With PBEsol, we obtain for Mn<sub>Fe</sub> (next to 1 Co, 10 Fe and 3 Pd) in PdCoFe<sub>6</sub> in R-3m, no. 166 (1 out of 24) a cell parameter a of 4.047 Å, a length of lattice vector c of 19.90 Å, an average of the 14 shortest interatomic distances from the doping site of 2.678 Å and a change in average atomic volume of 0.268 %. With r2SCAN+D3(BJ), we obtain for Cl<sub>S</sub> (site 2 of 3) in Sn<sub>2</sub>Hf<sub>3</sub>S<sub>3</sub>Se<sub>7</sub> in P3m1, no. 156 (1 out of 9) a cell parameter a of 3.740 Å, a length of lattice vector c of 30.74 Å, an average of the 3 shortest interatomic distances from the doping site of 2.725 Å and a change in average atomic volume of 0.005 %. With r²SCAN, we obtain for Si substituting for Ga in In2GaAlSb4 in P-4m2 (1 in 4) a cell parameter a of 4.508 Å, a length of lattice vector c of 25.34 Å, an average of the 4 shortest interatomic distances from the doping site of 2.653 Å and a change in average atomic volume of 0.406 %. Calculations on Ag<sub>4</sub>Au<sub>3</sub>Mg<sub>2</sub> in C2/m, no. 12 with r²SCAN yield a cell parameter a of 9.396 Å, a b of 4.095 Å and a length of lattice vector c of 8.667 Å. Calculations on Ca<sub>Mg</sub> (site 1 of 5) in In<sub>3</sub>PdMg<sub>12</sub> in P4/mmm, no. 123 (8.33% Ca-doped) with r²SCAN yield a cell parameter a of 4.380 Å, a length of lattice vector c of 18.37 Å, an average of the 12 shortest interatomic distances from the doping site of 3.163 Å and a change in average atomic volume of 4.481 %. Calculations on Sn<sub>3</sub>TaS<sub>4</sub>Se<sub>4</sub> in Pm, no. 6 with r2SCAN+D3(BJ) yield a cell parameter a of 6.058 Å, a b of 7.511 Å and a length of lattice vector c of 6.470 Å. Calculations on Nb<sub>Ru</sub> in CsCl-type RuTi (6.25% Nb-doped) with r²SCAN yield a cell parameter a of 3.076 Å, an average of the 8 shortest interatomic distances from the doping site of 2.679 Å and a change in average atomic volume of 0.930 %. Calculations on Sr<sub>Ca</sub> in Ga<sub>2</sub>Co<sub>3</sub>Ca in P6/mmm, no. 191 (1 out of 6) with PBEsol yield a cell parameter a of 5.154 Å, a length of lattice vector c of 3.793 Å, an average of the 18 shortest interatomic distances from the doping site of 3.155 Å and a change in average atomic volume of 0.797 %.